First-principles data

When Sb on Si's site next to interstitial Cl in diamond cubic Si [Fd-3m] (charge 0, C1 symmetry, atom: the defect's Cl, with 1 Si and 1 Sb as neighbours) is calculated with DFT-r2SCAN (remark: may depend on the cell's size and k-points), the on-site force constant (stiffest axis, with all other atoms held) is 19.7 eV/Å², the on-site force constant (middle axis, with all other atoms held) is 2.98 eV/Å² and the on-site force constant (softest axis, with all other atoms held) is 0.51 eV/Å².

When the gas-phase reaction MgCpF → MgCp + F is calculated with a collision-limit estimate on r²SCAN-D4//PBE0-D3(BJ) (remark: not checked against measurements), the log10 of an upper bound on the high-pressure rate constant in s⁻¹ (200 °C) is -47.1, the log10 of an upper bound on the high-pressure rate constant in s⁻¹ (300 °C) is -36.0 and the log10 of an upper bound on the high-pressure rate constant in s⁻¹ (400 °C) is -28.1.